1. additional N atom in a-TiN, in one cell, at the highest saddle of the easiest endless path, with nearby atoms N 1.40, Ti 2.01, Ti 2.04, Ti 2.54 Å away: r2SCAN (remark: a learned potential made the glass) AIM charge of N -1.00 e, est. partial vol. of N 6.2 Å3, maximum host-atom displacement d_max (found for nitrogen) 0.75 angstrom
2. bare β-Si3N4 (10-10) surface, N atom (bonded to H and 2 C, and to Si of the surface) of intact adsorbed HNMe2, coverage 0.76 per nm²: r2SCAN on r2SCAN+rVV10 geometries (remark: a bond of the surface opens) initial-state Bader charge of N (no core hole) -1.37 e, N Bader charge (core-hole state, incl. hole charge) -1.29 e, Bader electrons gained by the adsorbate upon core-hole creation (overestimates the charge transfer) 0.15
3. w-aluminium nitride, Y(Al)-Sc(Al), charge 0, atom: N with 2 Al at 1.84 Å, 1 Sc at 2.04 Å and 1 Y at 2.16 Å, 2.0 Å from the defect: r2SCAN ground-state partial charge on nitrogen from Bader analysis -2.12 e, defect-induced change in the Bader charge on nitrogen 0.28 e
4. α-cristobalite SiO2(101) with 4.9 NH2 per nm², surface N atom (bonded to H, and to C of the adsorbate; 2.0 Å above the adsorbate-free surface's top heavy atom) beside reacted CO (turned into CH2NO (with NH2 from the slab, on Si)), coverage 0.61 per nm²: r2SCAN on r2SCAN+rVV10 geometries (remark: one of several forms of this termination; the surface is metastable, as it has a lower form; other products may be lower; less sure, as electrons probably drifted into a level that the hole pulls down) N Bader charge (core-hole state, incl. hole charge) -1.15 e
5. hydroxylated monoclinic HfO2(-111), with 2.3 terminal OH and 2.3 bridging OH per nm², N atom (in C16H40N4Ta; bonded to H, 2 C and Ta; donating an H bond to O) of reacted Ta(NtBu)(NEt2)3 (turned into C16H40N4Ta (with H from the slab, on O)), coverage 0.57 per nm²: r2SCAN on r2SCAN+rVV10 geometries (remark: other products may be lower) initial-state Bader charge of N (no core hole) -1.25 e, N Bader charge (core-hole state, incl. hole charge) -1.24 e, Bader electrons gained by the adsorbate upon core-hole creation (overestimates the charge transfer) 0.12
6. orthorhombic Hf0.5Zr0.5O2 between TiN(111) electrodes with 5.6 more O per nm², N atom (bonded to 6 Ti at 2.13 to 2.14 Å; 3.0 Å from the defect's centre; 3.5 Å into the electrode from the electrode's outer plane that the polarization points away from) at an N vacancy (1.1 Å into the electrode from the electrode's outer plane that the polarization points towards) in a stack: r2SCAN (remark: one small model of the interface; the oxide has a head-to-head domain wall) ground-state atoms-in-molecules (AIM) charge on N -1.85 e
7. pristine GaN (10-10) facet, surface N atom (bonded to H and 3 Ga; level with the adsorbate-free surface's top heavy atom) beside reacted H2O (split into OH (on Ga) and H (on N)), coverage 1.01 per nm²: r2SCAN on r2SCAN+rVV10 geometries (remark: other products may be lower) initial-state Bader charge of N (no core hole) -1.50 e, N Bader charge (core-hole state, incl. hole charge) -1.31 e
8. amorphous Si2N2O surface with NH2, OH and NH densities of 1.7, 3.4 and 3.4 nm⁻², respectively, surface N atom (bonded to H and 3 Si; donating an H bond to O; 2.1 Å below the adsorbate-free surface's top heavy atom) beside intact adsorbed AlCl3, coverage 0.85 per nm²: r2SCAN on r2SCAN+rVV10 geometries (remark: one small patch, and a learned potential made the glass; the surface is metastable, as it has a lower form; a bond of the surface opens) initial-state Bader charge of N (no core hole) -2.08 e, N Bader charge (core-hole state, incl. hole charge) -1.69 e